Calculated properties

hydroxylated monoclinic HfO2(-111) surface (2.3 terminal OH/nm², 2.3 bridging OH/nm²), Ru atom (bonded to 7 C) of intact adsorbed tricarbonyl(1,3-cyclohexadiene)ruthenium, adsorption density 0.76 nm⁻² by r2SCAN+rVV10 → shortest bond length Ru-C 1.89 Å, longest bond length Ru-C 2.23 Å, height above the adsorbate-free surface's top heavy atom 2.5 Å
RuAl(110) (clean surface), Ru atom (in C14H17Ru; bonded to 8 C, and to 2 Al and Ru of the surface) of reacted Ru(EtCp)2 (split into C14H17Ru (on Al and Ru) and H (on Ru)), adsorption density 1.00 nm⁻² by r2SCAN+rVV10 (remark: other products may be lower) → shortest bond length Ru-C 2.11 Å, longest bond length Ru-C 2.36 Å, shortest bond length Ru-Al (to the surface) 2.64 Å, longest bond length Ru-Al (to the surface) 2.90 Å, bond length Ru-Ru (to the surface) 3.05 Å, height above the adsorbate-free surface's top heavy atom 2.3 Å